| Formula | Case | Method | Remark | ΔE_rem (minimum over sites found, any ligands supplied by the surface) [eV] |
|---|---|---|---|---|
| (100) face of cubic TaN carrying 7.8 adsorbed oxygen atoms per nm², with no adsorbates beforehand | removal of one surface atom as NO(g), in-plane supercell area: 0.77 nm2 | rev-vdW-DF2//r2SCAN+rVV10 | not checked against measurements; a rebuilt layer, which a real surface needn't reach; an upper bound; r2SCAN+rVV10's magnetism here may be an artefact; the starting surface has a lower form | 9.06 |
| diamond(100)-(2×1), with one H on each dimer atom, after replacing 15.8 H per nm² by F | removal of one surface atom as CF2(g), in-plane supercell area: 1.01 nm2 | r2SCAN+rVV10 | not checked against measurements; an upper bound | 8.43 |
| TiSi2(C54)(001), rearranged from the bare surface, at 11.5 adsorbed F per nm² | removal of one surface atom as SiF4(g), in-plane supercell area: 1.57 nm2 | r2SCAN+rVV10 | not checked against measurements; a rebuilt layer, which a real surface needn't reach; an upper bound | 0.66 |
| 4H-SiC(000-1) slab whose top C atoms each carry one H, after adsorbing 8.1 H per nm² | removal of one surface atom as SiH3(g), in-plane supercell area: 0.98 nm2 | rev-vdW-DF2//r2SCAN+rVV10 | not checked against measurements; a rebuilt layer, which a real surface needn't reach; an upper bound; on the hexagonally stacked one of this polytype's two terraces | 3.56 |
| bare W(110) following nitrogen adsorption, 7.1 × 10¹⁴ cm⁻² N added | removal of one surface atom as W(g), in-plane supercell area: 0.85 nm2 | rev-vdW-DF2//r2SCAN+rVV10 | not checked against measurements; an upper bound | 8.63 |
| bare Ir(100) following oxygen adsorption, 27.2 × 10¹⁴ cm⁻² O added | removal of one surface atom as Ir(g), in-plane supercell area: 1.18 nm2 | RPBE//r2SCAN+rVV10 | not checked against measurements; a rebuilt layer, which a real surface needn't reach; an upper bound | 5.73 |
| GaN(0001), with NH2 on three in four of the top Ga atoms and NH3 on the rest, after adsorbing 3.8 HCl per nm² | removal of one surface atom as NH3(g), 1.05 nm² cell | RPBE//r2SCAN+rVV10 | not checked against measurements; a rebuilt layer, which a real surface needn't reach; an upper bound; the polar slab has an unscreened field | 0.34 |
| bare Mo(211) following bromine adsorption, 16.5 × 10¹⁴ cm⁻² Br added | removal of one surface atom as MoBr5(g), in-plane supercell area: 0.97 nm2 | rev-vdW-DF2//r2SCAN+rVV10 | not checked against measurements; a rebuilt layer, which a real surface needn't reach; an upper bound | 1.86 |
| AlN(10-10) with one OH on each top Al and one H on each top N, after adsorption of 8.6 HCl per nm² | removal of one surface atom as AlCl3(g), in-plane supercell area: 0.93 nm2 | HSE06//r2SCAN+rVV10 | not checked against measurements; a rebuilt layer, which a real surface needn't reach; an upper bound; the starting surface has a lower form | 2.30 |
| rearranged form of fluorinated α-Al2O3(1-102), with terminal F and bridging F, after adsorbing 6.6 HF per nm² | removal of one surface atom as AlF3(g), 1.22 nm² cell | rev-vdW-DF2//r2SCAN+rVV10 | not checked against measurements; a rebuilt layer, which a real surface needn't reach; an upper bound | 2.58 |
| initially bare rutile GeO2(110), after adsorbing 8.4 HCl per nm² | removal of one surface atom as H2O(g), 1.07 nm² cell | HSE06//r2SCAN+rVV10 | not checked against measurements; an upper bound; sensitive to the slab's thickness | 0.94 |
| initially bare Si(111), with adatoms and rest atoms (2×2), after adsorbing 3.9 HCl per nm² | removal of one surface atom as SiCl2(g), 1.53 nm² cell | rev-vdW-DF2//r2SCAN+rVV10 | not checked against measurements; a rebuilt layer, which a real surface needn't reach; an upper bound | 4.55 |
| α-quartz SiO2(0001) with 9.7 F per nm², after adsorbing 1.4 HF per nm² | removal of one surface atom as H2O(g), 1.44 nm² cell | HSE06//r2SCAN+rVV10 | not checked against measurements; a rebuilt layer, which a real surface needn't reach; an upper bound | 0.16 |
| initially clean monoclinic WO3(001) with 1.8 O per nm² each replaced by 2 Cl | removal of one surface atom as WO2Cl2(g), in-plane supercell area: 1.08 nm2 | RPBE//r2SCAN+rVV10 | not checked against measurements; an upper bound | 0.40 |
| restructured clean β-Si3N4(0001) after N-to-Br exchange of 2.7 N nm⁻² at 3 Br per N removed | removal of one surface atom as SiBr4(g), in-plane supercell area: 1.50 nm2 | HSE06//r2SCAN+rVV10 | not checked against measurements; a rebuilt layer, which a real surface needn't reach; an upper bound | 1.51 |
| initially bare Ag(100), after adsorbing 9.0 O per nm² | removal of one surface atom as Ag(g), 1.33 nm² cell | r2SCAN+rVV10 | not checked against measurements; a rebuilt layer, which a real surface needn't reach; an upper bound | 3.57 |
| initially bare Au(111), after adsorbing 6.9 O per nm² | removal of one surface atom as AuO(g), 0.87 nm² cell | RPBE//r2SCAN+rVV10 | not checked against measurements; a rebuilt layer, which a real surface needn't reach; an upper bound | 2.99 |
| H-capped Si0.5Ge0.5(100)-(2×1) (one H per dimer atom) after uptake of 3.3 HCl per nm² | removal of one surface atom as SiCl4(g), in-plane supercell area: 1.23 nm2 | r2SCAN+rVV10 | not checked against measurements; a rebuilt layer, which a real surface needn't reach; an upper bound; one random arrangement of the alloy | 2.22 |
| HBr-adsorbed rutile TiO2(110) (surface density 5.2 HBr nm⁻², no preadsorbed species) | removal of one surface atom as TiBr4(g), in-plane supercell area: 1.15 nm2 | r2SCAN+rVV10 | not checked against measurements; a rebuilt layer, which a real surface needn't reach; an upper bound; sensitive to the slab's thickness | 3.73 |
| initially bare RuAl(110), after adsorbing 12.0 Cl per nm² | removal of one surface atom as AlCl3(g), 1.00 nm² cell | r2SCAN+rVV10 | not checked against measurements; a rebuilt layer, which a real surface needn't reach; an upper bound; r2SCAN+rVV10's magnetism here may be an artefact | 1.62 |
| initially bare Nb(110), after adsorbing 3.3 F per nm² | removal of one surface atom as NbF3(g), 0.92 nm² cell | r2SCAN+rVV10 | not checked against measurements; an upper bound | 7.64 |
| SrO-terminated, hydroxylated and reconstructed tetragonal SrTiO3(001) surface with two-Sr-bridging OH and lattice OH, after exchanging 3.3 OH per nm² for Br | removal of one surface atom as SrBr2(g), in-plane supercell area: 1.21 nm2 | RPBE//r2SCAN+rVV10 | not checked against measurements; an upper bound | 2.41 |
| O-covered InP(110) at a coverage of 16.3 O atoms/nm², starting from the clean surface | removal of one surface atom as In(g), in-plane supercell area: 1.47 nm2 | r2SCAN+rVV10 | not checked against measurements; a rebuilt layer, which a real surface needn't reach; an upper bound | 7.22 |
| H-terminated Ge(110) (one H per top Ge atom) with 0.7 HF per nm² adsorbed | removal of one surface atom as GeHF(g), in-plane supercell area: 1.36 nm2 | r2SCAN+rVV10 | not checked against measurements; a rebuilt layer, which a real surface needn't reach; an upper bound | 3.60 |